Formula & Symmetry & Case & Method & Remark & Electron band mass [m₀] \\
\hline
C4F6 & R-3m & - & r2SCAN+rVV10 & doubtful & 4.96 \\
GeSi$_4$C$_4$Sn & I-4, no. 82 & - & TASK & - & 0.28 \\
C$_6$H$_{14}$P$_4$O$_4$Te$_2$ & P-1, no. 2 & -2.4% (001) biaxial strain & rVV10 & - & 0.81 \\
Mg$_8$TiSi$_3$O$_{16}$ & Pm, no. 6 & - & r2SCAN & doubtful & 8.17 \\
Sb4TeSe3Cl4 & P3m1 & - & HSE06+D3 & - & 0.27 \\
ZrSHCl & R3m, no. 160 & - & rev-vdW-DF2 & - & 0.94 \\
thortveitite (scandium disilicate) & C2/m, no. 12 & under 7.5 GPa pressure & r2SCAN & - & 1.89 \\
Cs$_2$Rb$_2$AgAuP$_2$ & C2, no. 5 & - & PBEsol & - & 0.43 \\
carbon dioxide & P4$_2$/mnm, no. 136 & under 4 GPa pressure & HSE06+D3 & doubtful: two programs disagree under rev-vdW-DF2 & 0.81 \\
MgSn$_5$O$_6$ & P4mm, no. 99 & biaxially strained by +2% in the (001) plane, cell otherwise fixed & r2SCAN+D3(BJ) & - & 0.39 \\
Sc$_3$Ga$_2$Al$_2$N$_7$ & R3m, no. 160 & uniaxial [11-20] strain of +2.4%, laterally clamped & r2SCAN+D3(BJ)-ATM & doubtful & 0.44 \\
ZnSn$_2$O$_5$ & C2/c, no. 15 & constrained to the ZnGe$_2$O$_5$ lattice & PBEsol & - & 0.29 \\
δ-vanadyl phosphate & - & - & r2SCAN & - & 2.91 \\
PbMg$_7$S$_6$Se$_2$ & P3m1, no. 156 & - & optB88-vdW & - & 1.26 \\
Ca2Ga2O5 & Ima2 & +1% biaxial strain in the (001) plane & PBEsol & - & 0.30 \\
Li2CuPS4 & Pc & on the lattice of Li2CuSbS4 & r2SCAN & doubtful & 1.06 \\
ZrSnSi$_2$O$_8$ & I-4, no. 82 & +3% (001) biaxial strain & PBEsol & - & 0.45 \\
sodium antimony disulfide & C2/m, no. 12 & - & PBEsol & doubtful: the gap is so narrow that the bands may be inverted & 0.05 \\
Mg$_2$HgS$_2$Te & Imm2, no. 44 & - & PBEsol & - & 0.16 \\
germanium diselenide & P4$_1$2$_1$2, no. 92 & [100], [001] shear strain component = +3% & r2SCAN & - & 0.58 \\
Ge$_2$H$_6$O$_2$Se & Cmcm, no. 63 & constrained to the Ge$_2$H$_6$O$_2$S lattice & r2SCAN+D3(BJ)-ATM & doubtful & 0.85 \\
MgBeZn$_4$S$_6$ & Cm, no. 8 & - & GLLB-SC & - & 0.26 \\
CSe2 & Pa-3 & at 1 GPa & LDA & - & 1.26 \\
bismuth dioxide & C2/c, no. 15 & +3% (100) biaxial strain & r2SCAN & - & 0.89 \\